First-principles data

With r²SCAN, at 300 K with vibrations, we obtain for Fe5Pd7 (P4/mmm) a r2SCAN volume at 300 K including vibrational effects of 14.12 Å3/atom.
With r²SCAN+rVV10, at 300 K with vibrations, we obtain for LiRhAl3 (Cmcm) a r2SCAN volume at 300 K including vibrational effects of 13.99 Å3/atom.